Q: What does DSH give for rhombohedral Al₂PAs (space group R3m) (-1.6% equibiaxial strain in (101̄0))?
A: The calculated Eg^dir is 3.020 eV.

Task: estimate the LAK result for cubic TiTa₂Mo (space group Fm3̄m).
Answer: density of electronic states g(E) within roughly 0.2 eV on either side of the Fermi level 1.421 states/eV per atom, average band velocity magnitude at EF 4.323 10⁵ m/s and total energy with respect to the Immm structure 25.41 meV per atom